{"formula": "ordered Cd0.5Mg0.5S", "sg": "R3m, rhombohedral", "xc": "DFT-r2SCAN", "calculated E_gap [eV]": 2.25}
{"formula": "Hg1 Mg2 Te4 Zn1", "sg": "P3m1, trigonal", "xc": "DD-PBE0", "calculated E_gap [eV]": 1.46}
{"formula": "Mg4 S2 Se1 Te1", "sg": "Cm, monoclinic", "xc": "DFT-HSE06", "calculated E_gap [eV]": 1.77}
{"formula": "Be4IrGa", "sg": "F-43m", "xc": "AM05", "calculated E_gap [eV]": 0.36}